Relaxed structures from a DFT study of one Ar atom in amorphous CaMgSi2O6

They can include metastable forms, forms that only their symmetry keeps from distorting, and reference structures, such as a clean host or a free molecule. Many lattices were held, and may come from another functional. Learned potentials proposed many of the starting structures, and made any amorphous part.

A cell of the film with one added Ar (1 Ar, 11 Ca, 11 Mg, 66 O and 22 Si atoms), relaxed in r2SCAN+rVV10:
111
Lattice="10.9165 -0.1221 -0.0619 -0.1246 11.3665 -0.1936 -0.0607 -0.1931 11.0046" pbc="T T T"
O 2.155 4.791 -0.062
Mg 10.466 2.576 0.027
O 2.207 9.908 -0.035
Mg 2.347 7.952 0.215
O 8.103 8.422 0.266
O 9.031 5.824 0.447
Ca 9.674 10.241 0.528
O 9.211 1.178 0.552
O 3.806 0.651 0.931
Si 7.635 1.114 0.871
Ca 2.566 2.754 1.095
O 4.604 3.749 1.091
Ca 5.773 8.445 1.134
O 6.966 2.532 1.232
Si 8.418 7.1 1.167
Si 2.577 10.897 1.18
O 3.929 7.009 1.435
Ca 0.212 5.84 1.616
O 10.804 3.426 1.826
O 1.336 0.313 1.932
O 7.334 -0.009 1.989
Si 5.781 3.279 2.033
O 7.087 6.89 2.032
O 1.543 7.774 1.976
O 9.685 7.42 2.226
O 3.191 10.107 2.458
Si 2.8 6.953 2.61
O 6.567 4.456 2.837
O 9.814 9.995 2.844
Ca 5.237 -0.099 2.899
O 2.191 5.511 2.985
O 5.19 2.262 3.223
Si 10.284 2.988 3.289
O 5.787 8.925 3.328
O 2.137 2.36 3.354
Si 9.915 8.51 3.41
Si 1.266 1.004 3.456
O 10.587 1.375 3.534
O 8.667 3.082 3.48
Mg 7.04 7.085 3.927
O 3.336 7.853 3.931
Mg 1.893 9.43 3.931
Ca 8.573 0.308 4.028
Si 7.556 4.122 4.081
Mg 1.95 4.082 4.244
O 8.597 8.238 4.4
O 0.278 8.274 4.384
Ar 4.437 4.92 4.474
Si 4.7 8.61 4.463
O 1.64 -0.013 4.628
O 0.015 3.93 4.58
O 6.387 0.66 4.769
Si 5.593 2.072 4.846
O 8.007 5.494 4.784
O 6.669 3.258 5.132
O 5.472 7.389 5.321
O 4.524 9.913 5.38
O 4.35 1.984 5.835
O 8.085 10.35 5.843
Si 8.623 8.834 5.941
O 1.95 9.144 5.966
O 0.957 6.524 6.084
Mg 6.161 10.802 6.068
O 8.986 1.915 6.184
O 2.263 4.196 6.176
Si 0.706 8.193 6.233
Mg 10.664 3.277 6.403
O 10.166 8.927 6.446
Ca 2.802 11.09 6.459
Mg 8.276 5.882 6.763
Si 5.074 6.813 6.81
O 7.787 7.793 6.794
Si 2.077 5.645 6.881
O 3.517 6.415 6.88
O 6.113 5.563 7.037
Mg 3.501 2.996 7.269
Ca 9.986 0.039 7.378
Si 8.242 2.674 7.406
O 9.015 4.132 7.496
O 0.556 2.2 7.698
O 6.672 3.042 7.676
O 5.34 7.956 7.92
O 6.232 0.111 8.049
O 0.872 8.005 8.014
Si 6.006 4.405 8.272
O 1.545 5.165 8.337
O 1.062 -0.151 8.393
O 3.044 1.497 8.45
O 3.42 9.79 8.48
O 4.458 4.15 8.563
O 9.383 6.683 8.636
O 8.486 1.601 8.661
Si 1.437 1.397 8.796
O 8.411 10.43 8.841
Si 7.505 0.29 9.021
Si 10.705 7.474 9.13
Ca 7.529 8.367 9.061
Si 4.341 8.606 9.096
Mg 1.486 9.651 9.102
O 6.83 5.071 9.477
Mg 8.828 5.019 9.633
Ca 4.565 0.194 9.783
Si 1.006 5.005 9.846
O 3.553 7.38 9.78
O 10.551 4.052 9.946
O 10.593 8.854 9.923
O 5.441 9.261 10.098
O 0.66 6.611 10.264
O 1.132 1.735 10.35
O 6.788 0.557 10.468
Ca 4.277 5.256 10.67

A cell of the film with one added Ar (1 Ar, 11 Ca, 11 Mg, 66 O and 22 Si atoms), relaxed in r2SCAN+rVV10:
111
Lattice="10.9165 -0.1221 -0.0619 -0.1246 11.3665 -0.1936 -0.0607 -0.1931 11.0046" pbc="T T T"
Ar 3.849 2.076 0.239
Mg 10.692 2.422 0.159
O 8.705 5.967 0.178
O 8.23 8.744 0.152
Ca 9.898 10.321 0.48
Mg 2.201 7.557 0.6
O 9.232 1.214 0.726
Si 8.162 7.298 0.863
Si 7.636 1.273 1.004
Si 2.423 10.532 1.02
Ca 5.945 9.495 1.218
O 7.194 2.822 1.335
O 5.001 4.355 1.285
O 6.654 7.162 1.387
Ca 10.504 5.535 1.496
O 3.861 6.91 1.595
O 1.689 9.202 1.616
O 3.927 10.703 1.612
O 1.473 0.373 1.718
Ca 2.711 4.023 1.775
O 0.272 3.493 1.987
O 7.161 0.237 2.148
O 9.259 7.349 2.148
Si 6.135 3.734 2.167
O 1.514 6.438 2.256
Si 3 6.597 2.922
O 9.606 9.933 2.851
O 7.034 4.887 3.041
Si 1.5 0.945 3.252
O 2.547 2.195 3.324
O 5.437 2.749 3.305
Mg 6.683 7.013 3.332
O 5.691 8.73 3.342
Si 10.688 2.954 3.419
Si 9.574 8.414 3.354
O 10.859 1.3 3.545
O 9.084 3.299 3.535
Ca 4.444 0.466 3.572
O 3.322 5.22 3.704
Mg 1.54 9.197 3.7
O 3.17 7.988 3.876
O 1.976 11.165 4.026
Ca 8.498 0.387 4.094
O -0.031 8.064 4.22
Si 8.048 4.343 4.272
O 8.235 8.112 4.296
Si 4.58 8.641 4.474
O 0.569 3.731 4.689
Mg 2.706 3.657 4.727
Si 5.772 2.519 4.928
O 6.236 0.971 4.976
O 8.648 5.527 5.102
O 7.034 3.478 5.17
O 4.473 10.083 5.211
O 5.15 7.458 5.458
O 4.359 2.712 5.682
O 1.612 9.071 5.738
O 7.909 10.232 5.781
Si 8.335 8.671 5.851
O 0.771 6.392 6.02
Si 0.463 8.045 6.129
Mg 6.107 10.927 6.1
O 8.853 1.66 6.158
O 9.906 8.687 6.347
Ca 2.613 10.839 6.374
O 2.271 4.167 6.544
Mg 0.091 3.564 6.612
O 5.651 5.288 6.718
Si 4.833 6.677 6.834
O 7.553 7.703 6.827
Si 1.882 5.677 6.981
Mg 8.404 5.901 7.024
O 3.237 6.527 7.031
Ca 9.884 -0.124 7.372
O 0.531 1.939 7.445
Si 8.337 2.568 7.379
Mg 3.615 3.044 7.527
O 9.232 3.947 7.537
O 6.746 2.986 7.574
O 0.828 7.935 7.91
O 0.941 11.003 7.98
O 6.249 0.132 8.126
Si 6.068 4.389 8.062
O 3.511 9.538 8.145
O 3.029 1.328 8.241
O 5.247 7.456 8.21
O 1.089 5.193 8.34
Si 1.4 1.2 8.596
O 9.449 6.7 8.625
O 8.512 1.595 8.724
O 4.691 4.094 8.823
O 7.175 5.3 8.783
O 8.373 10.436 8.922
Ca 7.443 8.351 9.011
Mg 1.607 9.519 8.988
Si 7.507 0.331 9.132
Si 10.762 7.476 9.134
Si 4.258 8.466 9.11
Mg 8.971 4.921 9.498
Ca 4.487 -0.06 9.592
Si 1.032 5.04 9.951
O 3.26 7.56 9.976
O -0.131 8.998 9.962
O 5.397 9.235 9.984
O 1 1.594 10.08
O 10.622 4.077 10.322
O 0.601 6.616 10.375
O 2.474 10.427 10.442
O 6.791 0.661 10.588
O 2.367 4.724 10.74
Ca 4.641 5.687 10.735

A cell of the film with one added Ar (1 Ar, 11 Ca, 11 Mg, 66 O and 22 Si atoms), relaxed in r2SCAN+rVV10:
111
Lattice="10.9165 -0.1221 -0.0619 -0.1246 11.3665 -0.1936 -0.0607 -0.1931 11.0046" pbc="T T T"
Mg 10.632 2.732 -0.02
O 2.195 4.961 -0.025
O 1.863 9.695 0.041
O 9.305 1.471 0.157
Mg 2.383 7.807 0.286
O 8.076 8.437 0.272
O 9.007 5.842 0.408
Ca 9.756 10.281 0.585
O 3.294 0.653 0.661
Si 7.871 1.193 0.778
O 4.744 3.583 0.906
Ca 2.601 2.841 1.056
Si 8.397 7.113 1.149
Si 2.266 10.846 1.091
Ca 5.813 8.537 1.199
O 4.064 7.021 1.444
O 7.083 2.397 1.523
Ca 0.147 5.828 1.51
Ar 5.408 11.185 1.739
O 8.108 -0.046 1.768
O 0.992 0.238 1.851
O 0.079 3.567 1.905
Si 5.815 3.263 2.026
O 7.096 6.893 2.038
O 1.629 7.413 2.062
O 9.684 7.425 2.196
O 2.885 10.157 2.424
Si 3.011 6.776 2.664
O 6.474 4.534 2.809
O 10.04 9.941 2.955
O 2.814 5.265 3.136
O 2.161 2.096 3.297
O 5.073 2.428 3.265
Si 10.364 3.088 3.294
Si 1.041 0.891 3.38
O 8.81 3.501 3.402
Si 9.912 8.437 3.444
O 5.857 8.847 3.422
O 10.459 1.437 3.517
Ca 3.834 0.461 3.901
Mg 6.962 7.199 3.92
O 3.36 7.881 3.901
Mg 1.77 9.259 3.87
Ca 8.534 0.176 3.955
Si 7.555 4.327 4.007
Mg 2.208 3.869 4.269
O 0.225 8.046 4.415
O 8.552 8.312 4.378
Si 4.693 8.639 4.48
O 1.579 -0.061 4.574
O 0.24 3.865 4.596
O 6.413 0.755 4.719
Si 5.702 2.194 4.8
O 7.934 5.67 4.785
O 6.747 3.384 5.065
O 4.441 10.022 5.303
O 5.407 7.421 5.381
O 4.384 2.003 5.712
O 8.056 10.398 5.85
Si 8.595 8.882 5.935
O 1.904 9.055 5.902
Mg 6.139 10.903 6.032
O 8.969 1.972 6.079
O 2.533 4.203 6.145
O 0.976 6.427 6.109
Si 0.665 8.096 6.207
Mg 10.604 3.275 6.369
O 10.155 8.929 6.392
Ca 2.697 10.889 6.668
Mg 8.238 5.952 6.781
O 7.755 7.863 6.805
Si 2.16 5.601 6.862
Si 5.064 6.862 6.869
O 3.514 6.484 6.953
O 6.105 5.617 7.102
Mg 3.622 2.958 7.249
Si 8.177 2.711 7.283
Ca 9.931 0.092 7.405
O 8.963 4.152 7.437
O 6.595 3.065 7.543
O 0.553 2.181 7.606
O 6.129 0.165 8.048
O 0.817 7.988 7.974
O 5.328 8.028 7.962
O 3.052 1.44 8.324
Si 5.993 4.397 8.27
O 1.609 5.104 8.31
O 1.015 -0.125 8.48
O 8.396 1.644 8.522
O 4.455 4.136 8.589
O 9.339 6.616 8.556
O 3.314 9.76 8.591
Si 1.455 1.446 8.737
O 8.326 10.517 8.791
Si 7.429 0.376 8.993
Si 10.618 7.463 9.059
Ca 7.566 8.466 9.084
Si 4.322 8.615 9.164
Mg 1.342 9.612 9.153
O 6.834 4.96 9.507
Mg 8.821 4.983 9.6
Ca 4.533 0.236 9.827
Si 1.074 5.092 9.819
O 3.594 7.35 9.832
O 10.343 8.86 9.762
O 10.606 4.169 9.942
O 5.395 9.335 10.14
O 1.252 1.961 10.245
O 0.65 6.688 10.203
O 6.794 0.699 10.48
Ca 4.411 5.265 10.697

A cell of the film (11 Ca, 11 Mg, 66 O and 22 Si atoms), relaxed in r2SCAN+rVV10:
110
Lattice="10.9165 -0.1221 -0.0619 -0.1246 11.3665 -0.1936 -0.0607 -0.1931 11.0046" pbc="T T T"
Mg 10.19 2.668 -0.045
O 1.962 9.801 -0.023
O 8.225 8.385 0.237
Mg 2.464 7.887 0.257
Ca 9.897 10.213 0.419
O 9.132 1.013 0.644
O 8.959 5.737 0.59
Si 7.526 0.97 0.698
O 3.609 0.621 0.808
Ca 2.543 2.826 0.946
O 4.678 3.693 1.008
Ca 6 8.727 1.126
Si 2.419 10.851 1.112
Si 8.441 7.098 1.204
O 6.862 2.263 1.426
O 4.12 7.128 1.444
O 6.911 11.082 1.432
Ca 0.173 5.722 1.512
O 1.164 0.2 1.903
O 10.614 3.393 1.885
O 1.643 7.406 1.966
Si 5.738 3.235 2.081
O 7.1 6.992 2.065
O 9.772 7.368 2.197
O 3.107 10.099 2.37
Si 3.018 6.836 2.62
O 9.763 9.927 2.738
Ca 5.061 0.013 2.797
O 6.566 4.391 2.889
O 2.795 5.339 3.141
O 2.059 2.29 3.188
O 4.99 2.362 3.301
O 5.82 9.146 3.315
Si 1.186 0.948 3.403
Si 10.241 2.935 3.385
Si 9.947 8.473 3.361
Ca 8.425 0.116 3.625
O 10.512 1.301 3.593
O 8.635 2.97 3.748
Mg 7.085 6.966 3.946
O 3.387 7.906 3.882
Mg 1.984 9.449 3.955
Mg 2.105 3.94 4.221
Si 7.5 4.061 4.194
O 8.644 8.153 4.349
O 0.337 8.324 4.323
Si 4.745 8.664 4.389
O 1.665 -0.008 4.589
O 6.361 0.715 4.646
O 0.117 3.846 4.615
O 8.021 5.443 4.81
Si 5.505 2.087 4.876
O 6.521 3.296 5.242
O 5.515 7.39 5.195
O 4.476 9.915 5.352
O 8.082 10.304 5.698
O 4.301 1.922 5.908
Si 8.619 8.785 5.871
Mg 6.153 10.78 5.894
O 0.997 6.506 5.962
O 1.954 9.181 5.96
Si 0.733 8.184 6.148
O 2.316 4.18 6.175
O 10.168 8.888 6.38
Ca 2.842 11.129 6.473
Mg 0.071 3.663 6.602
O 3.552 6.444 6.744
Si 5.106 6.86 6.701
O 7.828 7.73 6.749
Si 2.135 5.681 6.802
Mg 8.34 5.795 6.767
O 6.111 5.6 6.966
O 9.103 3.92 7.199
Ca 10.043 -0.212 7.389
Mg 3.594 3.063 7.351
O 0.387 2.102 7.651
O 8.305 1.272 7.82
O 5.329 8.019 7.8
O 6 -0.037 7.9
O 0.908 7.942 7.895
O 6.693 3.242 7.976
Si 8.274 2.877 8.164
O 1.505 5.184 8.242
Si 5.981 4.644 8.345
O 1.101 -0.161 8.435
O 2.947 1.627 8.503
O 3.41 9.817 8.509
O 4.439 4.341 8.612
O 9.46 6.505 8.567
Si 7.367 0.178 8.71
O 8.271 10.338 8.675
Si 1.334 1.424 8.803
Si 10.715 7.441 8.993
Ca 7.552 8.222 9.042
Si 4.385 8.631 9.044
Mg 1.503 9.571 9.039
O 6.784 5.492 9.461
O 10.432 8.88 9.608
Ca 4.528 0.251 9.727
O 8.648 3.029 9.704
O 3.605 7.411 9.739
Mg 8.869 4.988 9.819
Si 1.194 5.177 9.847
O 5.508 9.283 10.017
O 6.826 0.743 10.172
O 10.784 4.285 10.191
O 0.778 6.78 10.186
O 0.944 1.796 10.328
Ca 4.527 5.397 10.787
O 2.34 4.801 10.89

A cell of the film (11 Ca, 11 Mg, 66 O and 22 Si atoms), relaxed in r2SCAN+rVV10:
110
Lattice="10.9165 -0.1221 -0.0619 -0.1246 11.3665 -0.1936 -0.0607 -0.1931 11.0046" pbc="T T T"
O 2.139 9.783 -0.066
Mg 10.46 2.595 0.038
O 8.158 8.414 0.19
Mg 2.466 7.864 0.288
O 8.994 5.79 0.442
Ca 9.619 10.277 0.468
O 9.144 1.282 0.571
O 3.602 0.663 0.907
Si 7.584 1.033 0.896
Ca 2.588 2.825 1.02
O 4.719 3.66 0.977
Si 8.402 7.105 1.123
Si 2.46 10.824 1.106
Ca 6.015 8.942 1.256
O 4.091 7.07 1.422
Ca 0.18 5.808 1.519
O 7.349 11.02 1.529
O 6.878 2.228 1.712
O 1.157 0.152 1.856
O 0.016 3.523 1.907
O 7.073 7.004 1.991
O 1.652 7.452 2.035
Si 5.736 3.297 2.126
O 9.697 7.404 2.175
O 3.093 10.041 2.382
Si 3.038 6.803 2.632
O 6.547 4.531 2.828
O 9.864 9.968 2.816
O 2.779 5.292 3.096
O 2.188 2.119 3.263
Si 10.363 3.001 3.31
Si 1.14 0.868 3.359
O 4.947 2.588 3.41
Si 9.906 8.478 3.376
O 10.518 1.344 3.512
O 8.785 3.331 3.482
O 5.922 8.919 3.483
Ca 4.104 0.398 3.625
Ca 8.431 0.145 3.841
Mg 6.986 7.167 3.888
O 3.41 7.861 3.908
Mg 1.886 9.259 3.876
Si 7.587 4.267 4.054
Mg 2.22 3.871 4.237
O 0.252 8.191 4.356
O 8.582 8.284 4.358
O 1.718 -0.1 4.513
Si 4.733 8.635 4.494
O 0.239 3.81 4.596
O 6.339 0.789 4.663
O 8.002 5.633 4.778
Si 5.639 2.236 4.896
O 6.726 3.397 5.136
O 4.463 10.013 5.312
O 5.432 7.383 5.364
O 8.058 10.398 5.807
O 4.384 1.968 5.86
Si 8.605 8.877 5.896
O 1.934 9.078 5.918
O 0.973 6.469 6.043
Mg 6.141 10.928 6.006
O 2.493 4.201 6.132
O 8.98 1.956 6.175
Si 0.679 8.139 6.194
Mg 10.641 3.268 6.395
O 10.159 8.95 6.385
Ca 2.725 10.976 6.57
Si 2.123 5.614 6.831
Mg 8.254 5.947 6.778
Si 5.063 6.819 6.845
O 7.774 7.861 6.779
O 3.506 6.458 6.928
O 6.111 5.577 7.073
Mg 3.544 2.98 7.324
Ca 9.929 0.067 7.388
Si 8.229 2.716 7.384
O 9.002 4.169 7.486
O 6.647 3.047 7.631
O 0.556 2.18 7.666
O 5.348 7.974 7.946
O 6.216 0.163 8.033
O 0.823 7.973 7.958
O 0.903 11.197 8.21
Si 6.005 4.399 8.286
O 1.512 5.097 8.257
O 3.026 1.465 8.454
O 3.381 9.77 8.484
O 4.467 4.146 8.607
O 9.341 6.67 8.597
O 8.475 1.665 8.653
Si 1.415 1.386 8.789
O 8.354 10.532 8.938
Si 7.454 0.396 9.04
Ca 7.516 8.438 9.035
Si 10.661 7.467 9.086
Si 4.328 8.604 9.116
Mg 1.433 9.593 9.091
O 6.848 5.015 9.498
Mg 8.843 5.01 9.611
Ca 4.528 0.192 9.824
Si 1.051 5.032 9.803
O 3.558 7.354 9.759
O 10.511 8.868 9.828
O 10.596 4.08 9.98
O 5.401 9.33 10.099
O 0.649 6.628 10.207
O 1.107 1.754 10.333
O 6.708 0.779 10.459
Ca 4.455 5.331 10.728
O 2.162 4.684 10.904

A cell of the film with one added Ar (1 Ar, 11 Ca, 11 Mg, 66 O and 22 Si atoms), relaxed in r2SCAN+rVV10:
111
Lattice="11.6196 -0.3585 -0.2594 -0.3562 11.3331 -0.1725 -0.2551 -0.1723 10.9692" pbc="T T T"
O 8.679 7.317 -0.226
O 10.867 8.951 -0.169
Si 3.218 5.14 -0.03
Mg 4.079 7.854 -0.044
Si 7.535 10.5 0.044
O 11.111 6.415 0.093
Ca 4.29 0.256 0.341
O 2.332 6.392 0.397
Si 10.149 7.679 0.504
O 6.111 11.06 0.492
Ca 10.818 -0.318 0.647
O 2.746 9.298 0.564
Si 1.668 2.622 0.808
O 4.468 5.063 1.001
O 8.422 9.943 1.257
O 2.519 1.417 1.389
O 8.908 4.766 1.359
O 8.034 2.243 1.659
Mg 0.838 6.304 1.677
O 1.019 3.724 1.833
O 9.855 7.619 2.1
O 4.173 7.984 2.118
Si 2.71 8.839 2.137
Mg 6.918 0.755 2.312
Si 8.075 3.758 2.304
O 6.472 4.132 2.311
Si 4.991 4.631 2.461
O 5.043 1.06 2.574
O 1.502 7.879 2.613
Mg 8.238 8.621 2.611
O 6.711 7.576 2.786
O 0.244 0.398 2.884
Mg 2.189 0.397 3.033
Mg 9.573 5.811 2.968
O 4.03 3.497 3.087
O -0.147 5.502 3.238
O 2.813 10.086 3.155
Si 0.325 3.956 3.3
Si 5.232 7.421 3.253
O 10.937 2.392 3.357
O 4.861 5.844 3.551
O 6.719 10.87 3.649
Si 4.546 2.078 3.715
O 8.625 4.157 3.783
Si 11.16 0.824 3.855
O 9.645 0.277 4.073
O 3.261 1.331 4.405
O 1.511 3.891 4.419
O 8.545 9.21 4.505
O 4.773 8.204 4.635
Ca 4.5 10.687 4.603
Si 8.04 10.805 4.56
Ca 0.546 7.747 4.673
O 9.813 6.836 4.782
O 5.66 2.352 4.852
O 0.511 1.118 5.408
Si 9.565 8.287 5.463
O 10.966 9.036 5.607
Mg 2.189 2.051 5.832
Si 1.555 4.807 5.784
O 1.925 6.352 5.755
Ca 5.526 4.567 5.853
Ca 9.002 4.802 5.914
O 7.185 6.182 5.979
O 8.026 0.014 6.187
Mg 6.678 1.491 6.344
Ar 9.849 2.181 6.274
Si 4.665 7.912 6.255
O 0.044 4.676 6.432
O 2.612 3.915 6.638
O 3.413 8.906 6.644
O 7.376 3.403 6.822
O 4.477 6.43 6.809
O 6.086 8.505 6.839
O 5.13 0.369 6.904
O 8.711 8.214 6.889
Si 7.286 7.388 6.995
Ca 0.175 11.093 7.16
O 2.63 0.986 7.481
Mg 2.82 6.182 7.862
O 5.243 3.752 8.043
O 9.996 4.977 8.033
Si 4.092 0.5 8.134
Si -0.116 4.87 8.084
Si 2.779 9.127 8.173
O 1.205 9.375 8.197
Ca 8.458 -0.31 8.322
Si 6.754 3.165 8.316
O 10.668 0.497 8.499
O 7.165 6.806 8.537
O 7.125 1.607 8.616
O 1.013 5.888 8.594
Ca 3.07 3.08 8.662
O 0.23 3.343 8.707
O 3.605 10.385 8.778
O 3.097 7.811 9.052
Si 10.928 1.889 9.289
O 4.3 1.431 9.446
Mg 5.591 5.299 9.385
O 3.626 5.2 9.493
O 7.137 3.984 9.691
O 7.119 9.22 9.765
O 9.675 2.643 9.921
Si 7.071 7.601 9.98
Ca 0.757 7.848 9.953
Ca 9.195 4.859 10.154
O 8.573 0.139 10.527
O 5.675 7.038 10.534
Mg 7.937 2.029 10.558
O 0.258 1.768 10.848
O 2.287 3.476 10.836

A cell of the film with one added Ar (1 Ar, 11 Ca, 11 Mg, 66 O and 22 Si atoms), relaxed in r2SCAN+rVV10:
111
Lattice="11.6196 -0.3585 -0.2594 -0.3562 11.3331 -0.1725 -0.2551 -0.1723 10.9692" pbc="T T T"
O 10.817 8.972 -0.159
Si 3.194 5.148 -0.083
O 8.649 7.315 -0.134
Mg 4.056 7.848 -0.12
O 0.335 2.104 0.005
O 11.109 6.423 0.077
Si 7.532 10.515 0.099
O 2.321 6.427 0.299
Ca 4.302 0.284 0.384
Si 10.154 7.68 0.521
O 6.111 11.099 0.528
O 2.821 9.288 0.561
Ca 10.772 -0.306 0.79
Si 1.601 2.724 0.82
O 4.369 5.046 1.022
O 8.39 9.989 1.349
O 2.462 1.533 1.421
O 8.928 4.749 1.378
O 8.032 2.228 1.69
Mg 0.857 6.295 1.65
O 1.049 3.899 1.836
O 9.904 7.633 2.125
O 4.229 7.971 2.113
Si 2.764 8.82 2.127
O 6.443 4.109 2.203
Si 8.05 3.756 2.3
Mg 6.901 0.765 2.375
Si 4.972 4.613 2.444
O 5.006 1.067 2.583
O 1.564 7.848 2.6
Mg 8.289 8.617 2.648
O 6.789 7.525 2.729
O 0.268 0.431 2.998
Mg 2.212 0.421 3.022
Mg 9.539 5.828 2.989
O 4.033 3.504 3.14
O 2.825 10.086 3.131
Si 5.31 7.396 3.211
O 10.93 2.451 3.31
Si 0.319 4.028 3.304
O -0.164 5.567 3.281
O 4.93 5.828 3.537
Si 4.532 2.073 3.747
O 8.535 4.175 3.797
O 6.683 10.957 3.779
Si 11.135 0.911 3.909
O 9.614 0.361 4.056
O 3.242 1.333 4.439
O 1.494 3.906 4.428
O 8.528 9.257 4.529
Ca 0.538 7.758 4.643
O 4.911 8.178 4.605
Si 8.061 10.866 4.606
Ca 4.464 10.635 4.65
O 9.8 6.862 4.779
O 5.674 2.344 4.856
O 0.392 1.271 5.521
Si 9.574 8.316 5.455
O 10.963 9.089 5.536
Ca 5.658 4.541 5.789
Si 1.479 4.79 5.808
O 1.849 6.335 5.795
Mg 2.153 2.074 5.851
Ca 9.083 4.68 5.921
O 7.296 6.115 6.06
O 8.163 0.102 6.246
Si 4.765 7.856 6.214
Mg 6.704 1.456 6.318
O -0.048 4.593 6.427
O 3.52 8.873 6.545
O 2.535 3.92 6.683
O 4.522 6.373 6.749
O 7.511 3.277 6.847
O 5.156 0.341 6.902
O 8.776 8.224 6.91
O 6.162 8.441 6.851
Si 7.383 7.353 7.037
Ca 0.141 11.106 7.132
O 2.639 0.967 7.449
Mg 2.831 6.109 7.782
O 5.296 3.717 7.946
O 1.209 9.202 7.906
Si 2.786 9.046 8.029
Si 4.087 0.452 8.11
Si -0.147 4.839 8.089
O 9.995 5.022 8.055
Si 6.79 3.121 8.317
Ca 8.469 -0.281 8.373
O 10.64 0.537 8.503
O 1.025 5.829 8.549
Ca 3.129 3.05 8.647
O 7.242 6.81 8.587
O 7.077 1.571 8.706
O 0.168 3.333 8.725
O 3.547 10.319 8.693
O 3.091 7.76 8.959
Si 10.836 1.924 9.309
Mg 5.607 5.315 9.28
O 4.285 1.361 9.44
O 3.657 5.163 9.458
O 7.101 4.002 9.671
Ca 0.716 7.759 9.813
O 7.111 9.219 9.839
O 9.548 2.677 9.852
Si 7.067 7.598 10.029
Ar 0.98 10.962 10.044
Ca 9.141 4.879 10.155
O 5.649 7.019 10.5
O 8.594 0.135 10.585
Mg 7.886 2.006 10.598
O 2.22 3.502 10.77

A cell of the film with one added Ar (1 Ar, 11 Ca, 11 Mg, 66 O and 22 Si atoms), relaxed in r2SCAN+rVV10:
111
Lattice="11.6196 -0.3585 -0.2594 -0.3562 11.3331 -0.1725 -0.2551 -0.1723 10.9692" pbc="T T T"
O 8.766 7.422 -0.257
Si 3.24 5.124 -0.063
Mg 4.14 7.849 -0.058
Si 7.553 10.52 0.05
O 11.125 6.427 0.105
O 11.048 8.984 0.221
Ca 4.306 0.25 0.299
O 2.342 6.366 0.364
O 2.771 9.273 0.536
O 6.132 11.106 0.479
Si 10.201 7.685 0.607
Ca 10.798 -0.289 0.844
Si 1.666 2.6 0.775
O 4.501 5.072 0.956
O 2.498 1.37 1.337
O 8.377 9.931 1.296
O 8.882 4.735 1.371
O 8.023 2.212 1.701
Mg 0.864 6.266 1.653
O 1.024 3.694 1.82
O 4.188 7.963 2.079
Si 2.719 8.812 2.109
O 9.793 7.543 2.161
Mg 6.891 0.736 2.337
Si 8.053 3.732 2.324
O 6.449 4.098 2.322
Si 4.966 4.599 2.423
O 5.001 1.002 2.577
O 1.531 7.835 2.59
Mg 8.198 8.576 2.615
O 6.691 7.522 2.848
Mg 2.209 0.375 2.991
O 0.284 0.467 3.021
O 3.979 3.449 2.977
Mg 9.561 5.757 2.995
O 2.807 10.057 3.129
O -0.136 5.503 3.211
Si 5.194 7.371 3.244
Si 0.335 3.962 3.282
O 10.903 2.45 3.371
O 4.801 5.797 3.526
Si 4.496 2.062 3.674
O 6.688 10.927 3.738
O 8.599 4.119 3.802
Si 11.136 0.914 3.94
O 9.618 0.353 4.047
O 3.217 1.329 4.391
O 1.506 3.89 4.416
O 8.579 9.25 4.452
Ca 0.531 7.724 4.632
O 4.687 8.158 4.601
Ca 4.46 10.65 4.606
Si 8.066 10.839 4.57
O 5.613 2.394 4.792
O 9.82 6.799 4.75
Si 9.563 8.261 5.396
O 0.397 1.261 5.547
O 10.962 9.008 5.601
Mg 2.164 2.061 5.834
Ca 5.49 4.523 5.839
Si 1.5 4.785 5.795
O 1.857 6.332 5.763
Ca 9.018 4.663 5.935
O 7.156 6.025 6.026
O 8.128 0.09 6.198
Mg 6.698 1.491 6.186
Si 4.621 7.867 6.221
O -0.013 4.613 6.449
O 2.574 3.911 6.647
O 3.401 8.893 6.626
O 8.642 8.123 6.74
O 7.467 3.222 6.848
O 4.429 6.388 6.779
O 6.062 8.426 6.761
O 5.19 0.4 6.875
Si 7.257 7.307 6.946
Ca 0.164 11.129 7.154
O 2.671 0.962 7.438
Mg 2.782 6.192 7.846
O 5.28 3.723 7.995
O 9.961 5.004 8.035
Si 4.138 0.504 8.103
Si -0.142 4.935 8.094
Si 2.823 9.14 8.174
O 1.264 9.437 8.244
Ca 8.472 -0.099 8.341
O 10.642 0.716 8.337
Si 6.777 3.125 8.34
O 0.963 6.005 8.547
O 7.185 6.839 8.528
Ca 3.085 3.07 8.643
Ar 10.094 9.166 8.643
O 3.705 10.378 8.738
O 7.092 1.612 8.826
O 0.257 3.473 8.8
O 3.141 7.815 9.043
Si 10.92 1.985 9.28
Mg 5.611 5.33 9.314
O 4.293 1.429 9.424
O 3.631 5.189 9.452
O 7.148 4.063 9.64
O 7.11 9.258 9.767
O 9.676 2.7 9.973
Si 7.114 7.638 9.97
Ca 0.84 7.892 10.032
Ca 9.18 4.905 10.167
O 5.733 7.044 10.537
O 8.655 0.138 10.587
Mg 7.969 2.036 10.638
O 0.244 1.766 10.814
O 2.318 3.454 10.831
